{"compound": "θ-Ni₂Si", "system": "(112̄4)-oriented surface, no spin", "method": "DFT-PBEsol", "surface formation energy [J m⁻²]": 2.13}
{"compound": "TaCrB₄", "space_group": "P6/mmm, no. 191", "system": "(101̄2)-oriented surface", "method": "DFT-r2SCAN", "surface formation energy [J m⁻²]": 2.30}
{"compound": "Pd5TlP", "space_group": "P4/mmm", "system": "(100) surface", "method": "DFT-r2SCAN", "surface formation energy [J m⁻²]": 1.34}
{"compound": "SrLaNiRuO₆", "space_group": "Pc, no. 7", "system": "(001)-oriented surface", "method": "DFT-r2SCAN", "remark": "may be polar", "surface formation energy [J m⁻²]": 1.46}
{"compound": "LaWN₃", "space_group": "R3c, no. 161", "system": "(011̄2)-oriented surface", "method": "DFT-r2SCAN", "remark": "may be polar", "surface formation energy [J m⁻²]": 1.70}
{"compound": "ErYAl₂O₆", "space_group": "Pmc2₁, no. 26", "system": "(201)-oriented surface", "method": "DFT-r2SCAN", "surface formation energy [J m⁻²]": 1.91}
{"compound": "Co₂GeAs", "space_group": "P2₁/c, no. 14", "system": "(011)-oriented surface, no spin", "method": "DFT-r2SCAN", "surface formation energy [J m⁻²]": 1.71}
{"compound": "La₃AsO", "space_group": "Pm3̄m, no. 221", "system": "(100)-oriented surface", "method": "r2SCAN+rVV10", "surface formation energy [J m⁻²]": 0.78}